Computed values

Ti3Si [Cmcm, no. 63] / r2SCAN / density of states within about 0.2 eV of the Fermi energy: 0.853 states/eV per atom
Ta2WCN2 [Pm, no. 6] / HSE06 / density of states within about 0.2 eV of the Fermi energy: 0.093 states/eV per atom
LaPtCu4 [P-6m2, no. 187] / HSE06 / density of states within about 0.2 eV of the Fermi energy: 0.368 states/eV per atom
VN2S6 [R3, no. 146], +1.5% (0001) biaxial strain / rVV10 / density of states within about 0.2 eV of the Fermi energy: 0.422 states/eV per atom / energy relative to the unstrained structure: 3.308 meV/atom / mean biaxial stress (tension positive): 1.988 GPa
YGe3 [Cmcm, no. 63], uniaxially strained by -2% along [010] / PBEsol / density of states within about 0.2 eV of the Fermi energy: 0.330 states/eV per atom / energy relative to the unstrained structure: 3.146 meV/atom / uniaxial stress (tension positive): -2.479 GPa
AlB2-type TiB2 [P6/mmm], +2.4% biaxial strain in the (10-10) plane / HSE06 / density of states within about 0.2 eV of the Fermi energy: 0.106 states/eV per atom / energy relative to the unstrained structure: 19.45 meV/atom / mean biaxial stress (tension positive): 14.79 GPa
Nb2Pd3 [Immm, no. 71] / r2SCAN+SOC / density of states within about 0.2 eV of the Fermi energy: 0.688 states/eV per atom
Y3PtGa3Si2 [P-62m, no. 189] / optB88-vdW / density of states within about 0.2 eV of the Fermi energy: 0.456 states/eV per atom
AgPdGa [P-6m2], on the lattice of MgPdGa / r2SCAN / density of states within about 0.2 eV of the Fermi energy: 0.328 states/eV per atom / mean Fermi speed: 9.578 10⁵ m/s / polarization-averaged intraband plasma energy: 7.559 eV / ω_p (basal plane): 8.191 eV / ħω_p,c: 6.100 eV / direction-averaged resistivity scaling figure of merit (ρ_0λ): 9.456 10⁻¹⁶ Ω m²
In2AgZn [Pm], on the lattice of Au2AgZn / BEEF-vdW / density of states within about 0.2 eV of the Fermi energy: 0.339 states/eV per atom / mean Fermi speed: 10.91 10⁵ m/s
Zr2RuPd [Fm-3m, no. 225] / r2SCAN / density of states within about 0.2 eV of the Fermi energy: 0.773 states/eV per atom / mean Fermi speed: 4.504 10⁵ m/s
1T-tantalum disulphide [P-3m1, no. 164] / rVV10 / density of states within about 0.2 eV of the Fermi energy: 0.548 states/eV per atom / mean Fermi speed: 4.901 10⁵ m/s
LaCo2Ge2 [I4/mmm] / mBEEF / density of states within about 0.2 eV of the Fermi energy: 0.535 states/eV per atom
Zr3Ru [Immm, no. 71] / optB88-vdW / density of states within about 0.2 eV of the Fermi energy: 1.015 states/eV per atom / mean Fermi speed: 3.498 10⁵ m/s
CoMn8 [I4/mmm, no. 139], keeping the CoNi8 lattice / HSE06 / density of states within about 0.2 eV of the Fermi energy: 0.321 states/eV per atom / spin polarization P close to the Fermi level: -33.79 % / maximum site-projected spin moment: 3.769 Bohr magnetons
Mg2ZrPd [P4/mmm] / mBEEF / density of states within about 0.2 eV of the Fermi energy: 0.901 states/eV per atom